Compound	Case	Theory	Remark	Result
Ni(111)/wz-Al$_{0.86}$Sc$_{0.14}$N(0001)/Ni(111) heterostructure under short-circuit conditions	8 cation planes thick, ordered alloy with zigzag chains of the rarer cation, fcc Ni strained to fit the film, abrupt single-domain model, planes counted from the interface that the polarization points away from	r²SCAN+rVV10	not checked against measurements	polar cation–anion offset (out of plane, cation plane no. 7) 0.56 Å; polar cation–anion offset (out of plane, cation plane no. 8) 0.61 Å
Mo(110)/wz-Al$_{0.67}$Sc$_{0.33}$N(0001)/Mo(110) heterostructure under short-circuit conditions	8 cation planes thick, ordered alloy with zigzag chains of the rarer cation, bcc Mo strained to fit the film, abrupt single-domain model, with Pt in place of the metal of the electrode's first plane at its top interface, polarized toward the top interface, planes counted from the interface that the polarization points away from	r²SCAN+rVV10	not checked against measurements; an electrode reconstructed	polar cation–anion offset (out of plane, cation plane no. 7) 0.52 Å; polar cation–anion offset (out of plane, cation plane no. 8) 0.57 Å
RuAl(110)/Pca2_1-Hf$_{0.5}$Zr$_{0.5}$O$_2$(001)/RuAl(110) heterostructure under short-circuit boundary conditions	8 cation planes thick, ordered alloy, CsCl-type RuAl strained to fit the film, abrupt single-domain model, polarization counted from cubic fluorite, with 1/2 O added and 1/2 H added for each outermost cation at its top interface, polarized away from the top interface, planes counted from the interface that the polarization points away from	r²SCAN+rVV10	not checked against measurements	polar cation–anion offset (out of plane, cation plane no. 7) 0.31 Å
wurtzite-type Al$_{0.67}$Sc$_{0.33}$N(0001) capacitor with Ti-terminated TiN(111) electrodes at zero bias	8 cation planes thick, ordered alloy with zigzag chains of the rarer cation, rock-salt TiN strained to fit the film, abrupt single-domain model, polarized from bottom to top, with one added H atom in the layer of cation plane 5 from the bottom, one per 55 Å², neutral cell, planes counted from the interface that the polarization points away from	r²SCAN+rVV10	not checked against measurements; the electrode is strained by up to 5.6%	polar cation–anion offset (out of plane, cation plane no. 7) 0.58 Å; polar cation–anion offset (out of plane, cation plane no. 8) 0.61 Å